{"formula": "the reaction HCl* → Cl* + H* on Si-terminated C49-TiSi2(021) (axes a < c < b)", "xc": "RPBE//rev-vdW-DF2", "remark": "not checked against measurements", "reaction energy at infinite separation of the adsorbed species [eV]": -1.31}
{"formula": "N occupying the oxygen site in amorphous 3:1:2 In-Ga-Zn oxide", "case": "on a threefold-coordinated O site with In neighbors at 2.03, 2.05 and 2.08 Å in the pristine host", "xc": "HSE06", "remark": "a learned potential made the glass; not checked against measurements, and a related check on crystals missed; one site in one model", "(+/-) transition level above the valence band [eV]": 1.33}